r²SCAN+rVV10 run on 1T-hafnium disulfide (space group No. 164), Cd(Hf) (remark: this charge state isn't settled) finished: d_min(Cd–S), q = 0 = 2.48 Å, Δr(Cd) from the lattice site, q = 0 = 0.56 Å, d_min(Cd–S), q = -1 = 2.58 Å, Δr(Cd) from the lattice site, q = -1 = 0.07 Å